Calculated properties

crystal	case	functional	remark	result
cleavage of the Si–O bond in Si(CH3)(OH)2-OSiH3, a molecular model of low-k organosilicate glass, by the H2F3⁻ ion in water	extra explicit waters: 3, etchant: 1 M, mechanism: associative	ωB97M-V/C-PCM//B3LYP-D4	this method missed its lab check	ΔG‡ at 25 °C (maximum rise in G from the reactants or any prior minimum) 55.8 kJ mol⁻¹; lg(k/s⁻¹) per bond from Eyring theory at 25 °C and c(etchant) = 1 mol/L 3.0
the aqueous cleavage of the Si-O bond of Si((CH2)3NH2)(OH)2-OSiH3 (a cluster model of a low-k film or a silane's monolayer) by water	3 further explicit waters, in pure water, associative path	r2SCAN-D4/SMD//B3LYP-D4	this method missed its lab check	ΔG‡ at 25 °C (maximum rise in G from the reactants or any prior minimum) 64.1 kJ mol⁻¹; log10 k (Eyring, per bond, k in s⁻¹, 25 °C, pure water) 1.6
oxidation by aqueous ClO⁻ of the Si–H bond in silicon modeled as a SiH(SiH3)2–H cluster	concerted oxidation pathway, an alternative to the lowest one located, 3 additional explicit waters, etchant concentration 1 mol/L	LC-ωPBE-D3(BJ)/SMD//B3LYP-D4	this method missed its lab check	ΔG‡ at 25 °C (maximum rise in G from the reactants or any prior minimum) 128.3 kJ mol⁻¹
aqueous reaction Si(OH)3-N(SiH3)2 + F⁻ (Si–N cleavage, SiN_x cluster model)	3 extra explicit H2O, [etchant] = 1 M, associative alternative to the lowest pathway found	r2SCAN-D4/SMD//B3LYP-D4	this method missed its lab check; ωB97M-V's Si-N barriers are far below those from measured etch rates	ΔG‡ at 25 °C (maximum rise in G from the reactants or any prior minimum) 70.2 kJ mol⁻¹